DFT results

According to r²SCAN, Ga replacing Y (GaY) in Al3YN4 (space group Cm, no. 8) (ordered phase of the alloy) has a distance from the Ga atom to its nearest neighbour, N (charge +2) of 1.87 Å, a displacement of the Ga atom from the lattice site (charge +2) of 0.43 Å, a distance from the Ga atom to its nearest neighbour, N (charge +1) of 1.93 Å, a displacement of the Ga atom from the lattice site (charge +1) of 0.15 Å, a distance from the Ga atom to its nearest neighbour, N (charge 0) of 1.92 Å and a displacement of the Ga atom from the lattice site (charge 0) of 0.04 Å.
At the RPBE//rev-vdW-DF2 level, AlH2* dissociation to AlH* + H* at the (111) surface of rhodium (remark: a bond is so stretched that an adsorbate may be little more than its pieces) shows an activation barrier from the adsorbed reactant of 0.04 eV.
At the transition-state theory on rev-vdW-DF2//r²SCAN+rVV10 level, the reaction Ge2H6(g) → GeH3* + GeH3* (dissociative adsorption) at the two atoms of one dimer (bare Si and bare Si) on otherwise Br-covered Si(001) with a (2×1) reconstruction (2.36 nm² slab cell) (remark: r2SCAN+rVV10 missed its lab check on barriers; a lower path may exist) shows a log10 of the rate of crossing the barrier in s⁻¹ (from the gas at 1 Torr, per free site, 400 °C) of 1.1, a log10 of the rate of crossing the barrier in s⁻¹ (from the gas at 1 Torr, per free site, 600 °C) of 1.2, a log10 of the rate of crossing the barrier in s⁻¹ (from the gas at 1 Torr, per free site, 800 °C) of 1.3, a log10 of the rate of crossing the barrier in s⁻¹ (from the gas at 1 Torr, per free site, 1000 °C) of 1.4, a log10 of the rate constant of crossing the barrier in s⁻¹ (from the adsorbed state, 400 °C) of 7.3 and a log10 of the rate constant of crossing the barrier in s⁻¹ (from the adsorbed state, 600 °C) of 8.4.
According to HSE, V_O + F near the interface of a-HfO2 on a-InGaZnO4 (2.4 Å deep in a-InGaZnO4, measured from interface 1) (remark: one site in one model) has a net spin moment (charge state +1) of 0.00 μB, a length of the F atom's shortest bond, to Ga (charge state +1) of 1.881 Å and an intrinsic atomic orbital (IAO) charge of the F atom (charge state +1) of -0.48 e.
At the r²SCAN+rVV10 level, monoclinic (P21/c) ZrO2 with Ce on 12.5% of the cation sites (clamped to the polar phase's (001) plane at 0% biaxial strain, in its own lowest orientation, one quasi-random Zr28Ce4O64 cell) shows a mean Bader charge of Ce of 2.41 e, a mean Bader charge of Zr of 2.68 e and a mean Bader charge of O of -1.32 e.
According to r²SCAN+rVV10, vacancy-compensated Be-doped ZrO2 (monoclinic, P21/c) with 3.12% Be on cation sites and 1.56% vacancies on O sites (in-plane lattice fixed to the polar phase's (111) plane at +2% biaxial strain, most stable orientation of this phase, one Zr31BeO63 special quasirandom structure) has an effective coordination number of Be of 3.0, a mean bond length of Be of 1.562 Å, an effective coordination number of Zr of 6.6, a mean bond length of Zr of 2.140 Å, an effective coordination number of O of 3.2 and a mean bond length of O of 2.108 Å.
At the r²SCAN+rVV10 level, a free-standing (101) film of 4 cation layers cut from anatase (I41/amd) TiO2 (2×1 cell, with 2 HF taken up on each face per 39 Å² cell) (remark: not checked against measurements) shows an effective coordination number in cation layer 1 (counted from the surface, mean of both faces) of 5.8 and an effective coordination number in cation layer 2 (counted from the surface, mean of both faces) of 5.9.
At the r²SCAN+rVV10 level, a free-standing (0001) film of 4 cation layers cut from layered hexagonal (P63/mmc) AlN (Miller indices referred to a 3.3 × 3.3 × 4.1 Å cell, clean surface) (remark: this method missed its lab check) shows a change from the bulk in the spacing between cation layers 1 and 2 (counted from the surface, mean of both faces) of -3.0 % and a change from the bulk in the spacing between cation layers 2 and 3 (counted from the surface, mean of both faces) of 1.1 %.
According to transition-state theory on optB88-vdW//r²SCAN+rVV10, tetrakis(dimethylamido)titanium adsorbed on a full inhibitor layer of acetic acid (bound by AcOH + NH2* → C2H3O2* + NH3; 4.3 per nm²) on amorphous Si3N4 with 4.3×10¹⁴ cm⁻² NH2 and 4.3×10¹⁴ cm⁻² NH (10 Pa gas pressure, 1.16 nm² cell) (remark: not checked against measurements; one patch of a glass that a learned potential made; the slab has a lower form; with estimated vibrations) has a log10 of the equilibrium fractional coverage by the intact molecule, ignoring reactions (250 °C) of -5.0.
At the r²SCAN+rVV10 level, polar orthorhombic (Pca21) Hf0.25Zr0.75O2 with Ca on 3.12% of the cation sites and compensating vacancies on 1.56% of the O sites (stress-free, one quasi-random Zr24Hf7CaO63 cell, single domain, axis 1 the long one and 3 along the polarization as counted from fluorite) (remark: not checked against measurements) shows an elastic constant C44 of 85 GPa, an elastic constant C55 of 83 GPa and an elastic constant C66 of 117 GPa.
According to RPBE on r²SCAN+rVV10 geometries, a VN(001)/P4mm-BaTiO3(001)/VN(001) capacitor under short-circuit boundary conditions (17 cation planes thick, ending in TiO2, rock-salt VN strained to fit the film, abrupt single-domain model) (remark: the same calculation in HSE06 missed its lab check; carriers spilled into the film in r2SCAN+rVV10, so barriers and fields reflect a pinned band edge, not the interface) has an electron barrier (interface that the polarization points away from) of -0.11 eV, an electron barrier (interface that the polarization points toward) of -0.22 eV, a hole barrier (interface that the polarization points away from) of 2.02 eV and a hole barrier (interface that the polarization points toward) of 2.12 eV.
At the r²SCAN level, an O atom (bonded to 2 In and 1 Ga; 3.91 Å from the defect) at interstitial H (charge -1; as H on metal; nearest metals In at 1.9 Å, In at 2.0 Å, In at 2.2 Å, Zn at 2.9 Å and Ga at 3.2 Å) in amorphous In-Ga-Zn oxide (In:Ga:Zn = 2:2:1) (remark: not checked against measurements; a learned potential made the glass; usually not the lowest form at this charge; without the cell's charged background, about 0.2 eV higher per unit of positive charge; with the core hole its sign may differ) shows an initial-state O 1s binding-energy shift (relative to its element's mean in the defect-free film) of 0.37 eV and an initial-state O 1s binding-energy shift (relative to the same atom without the defect) of -0.04 eV.
According to ωB97M-V//ωB97X-D3(BJ), the gas-phase dissociation nBu⁺ (rearranged) → 1-C4H8⁺ + H (parent molecule: butyl radical) (remark: not checked against measurements) has a dissociation energy at 0 K of 3.74 eV.
According to HSE06+D3(BJ)//r²SCAN+rVV10, a cluster of 6 Rh atoms on the bare GaN(10-10) surface (non-reacted adsorption configuration) (remark: the same calculation in r2SCAN+rVV10 missed its lab check; a larger cell may hold a lower, longer shape; the flat form isn't level) has an energy of the heaped or upright form less the flat-lying form of 0.24 eV.
According to r²SCAN + a Boltzmann size-effect model, InCu4Mg (space group F-43m, no. 216) ((110) surface orientation, in-plane transport direction orthogonal to [1-10], no grain boundaries, purely diffuse surface scattering) (remark: not checked against measurements; its bulk resistivity comes from a calculation that missed its lab check) has a thin-film resistivity at 295 K (5 nm thick) of 20.2 μΩ cm, a thin-film resistivity at 295 K (10 nm thick) of 14.4 μΩ cm and a thin-film resistivity at 295 K (20 nm thick) of 11.4 μΩ cm.
According to r²SCAN, the Cl interstitial (Cl_i) in dizirconium silicide (space group I4/mcm, no. 140) (remark: not checked against measurements) has a formation energy relative to that of Cl's most stable site (extreme Zr-rich limit, where a native defect costs no energy) of 4.16 eV, a formation energy relative to that of Cl's most stable site (extreme Si-rich limit, where a native defect costs no energy) of 0.77 eV and a formation energy relative to that of Cl's most stable site (chemical potentials midway between their two extremes) of 2.16 eV.
According to r²SCAN, the metal with the most spin at an O vacancy holding one H (charge 0; with one electron trapped on metals) in non-crystalline Ga2O3 (remark: not checked against measurements; a learned potential made the glass; this method's Ga and In couplings were 30 to 70% too small in two measured radicals; the isotropic part lacks core polarization; such forms are almost never the stable ones; some sites may ionize in a larger cell) has an isotropic ⁶⁹Ga hyperfine coupling (mean over 23 sites where that is Ga) of 2580 MHz, an isotropic ⁶⁹Ga hyperfine coupling (lowest of 23 sites where that is Ga) of 980 MHz, an isotropic ⁶⁹Ga hyperfine coupling (highest of 23 sites where that is Ga) of 4530 MHz, a scatter (1σ) of the isotropic ⁶⁹Ga hyperfine coupling (over 23 sites where that is Ga) of 1078 MHz, an isotropic ⁶⁹Ga hyperfine coupling (mean over the 11 sites where it's bonded to 3 O) of 2521 MHz and an isotropic ⁶⁹Ga hyperfine coupling (mean over the 5 sites where it's bonded to 3 O and 1 H) of 2821 MHz.
At the LAK on r²SCAN geometries level, an O atom (bonded to 1 In, 1 Ga and 1 Zn; 2.72 Å from the defect) at an O vacancy holding two H (charge +2; as one H on metal and a hydroxyl; the missing O was bonded to 2 In, 1 Ga and 1 Zn; nearest metals Zn at 1.9 Å, In at 2.2 Å, Ga at 2.4 Å, In at 2.6 Å and Zn at 3.2 Å) in amorphous In-Ga-Zn oxide (In:Ga:Zn = 2:1:2) (remark: such values missed their lab check; a learned potential made the glass) shows a quadrupole coupling C_Q of ¹⁷O of 4.13 MHz.
At the GGA-PBEsol level, Ca/Hf co-substituted wurtzite GaN with cation-site fractions of 16.7% Ca and 16.7% Hf (single-domain, fully relaxed Ga32Ca8Hf8N48 supercell, one special quasi-random structure) (remark: the same calculation in r2SCAN+rVV10 missed its lab check) shows a piezoelectric constant d33 of 12.0 pm/V, a piezoelectric constant d31 of -5.2 pm/V, a piezoelectric constant d15 of -4.7 pm/V and a piezoelectric constant d33,f of a clamped film (along c) of 6.61 pm/V.
At the ωB97M-V/SMD//B3LYP-D4 level, the aqueous cleavage of the Si-C bond of Si(OH)3-C≡CH (a cluster model of a low-k film, as made or after a plasma) by acid hydrolysis with H3O⁺ (3 extra explicit H2O, [etchant] = 1 M, associative alternative to the lowest pathway found) (remark: this method missed its lab check; probably too high, as the hydronium must stay beside the bond) shows a Gibbs energy barrier at 25 °C (largest rise from the reactants or any minimum reached first) of 153.0 kJ/mol.
At the harmonic transition-state theory on rev-vdW-DF2 level, SiCl3OCH3* → SiCl2OCH3* + Cl* on the Si-terminated NbSi2(10-12) surface (remark: this method missed its lab check on barriers; DFT didn't follow the whole path) shows a log10 of the forward rate constant in s⁻¹ (200 °C) of 6.2, a log10 of the forward rate constant in s⁻¹ (300 °C) of 7.0, a log10 of the forward rate constant in s⁻¹ (400 °C) of 7.6, a log10 of the backward rate constant in s⁻¹ (300 °C, per site at unit coverages) of -4.8 and a log10 of the reaction probability per collision from the gas (300 °C) of -5.9.
At the rev-vdW-DF2 level, BH2OC(CF3)(CHC(CF3)(O)) adsorbed on the Ir (111) facet (remark: a bond is so stretched that an adsorbate may be little more than its pieces; some starts fell apart, so it may be short-lived) shows a shortest bond from adsorbate B to surface Ir of 2.14 Å, a shortest bond from adsorbate H to surface Ir of 1.66 Å, a shortest bond from adsorbate O to surface Ir of 2.03 Å, a shortest bond from adsorbate C to surface Ir of 2.09 Å, a B-H bond length within the adsorbate of 1.21 Å and a B-O bond length within the adsorbate of 1.49 Å.
At the RPBE at r²SCAN's lattice level, a defect pair of B replacing Si and a missing C atom (BSi–VC) in 4H-silicon carbide (4H polytype, charge +1, C3v symmetry, local vibrational mode: the only one, mostly of atoms other than the defect's B, 2-fold degenerate, in a phonon gap) (remark: its lab check passed, but had no case like this) shows a harmonic wavenumber of 687 cm-1.
According to r²SCAN molecular dynamics, one impact of a neutral 25 eV Ar atom on amorphous SiO2 with 1.4 free OH per nm² (incident along the normal, aimed at a point 0.1 Å from the highest Si atom, on a line that passes 1.28 Å from O at the top and 1.96 Å from H 0.1 Å above the top, slab at 0 K, depths below the host's highest atom, negative above it) (remark: one trajectory, not a mean; a learned potential made the glass) has a distance from the projectile to its nearest atom (at 1.2 fs) of 3.33 Å, a distance from the projectile to its nearest atom (at 7.1 fs) of 2.74 Å, a distance from the projectile to its nearest atom (at 13.1 fs) of 2.21 Å, a distance from the projectile to its nearest atom (at 19.4 fs) of 1.87 Å, a distance from the projectile to its nearest atom (at 28.3 fs) of 1.59 Å and a distance from the projectile to its nearest atom (at 49.3 fs) of 2.30 Å.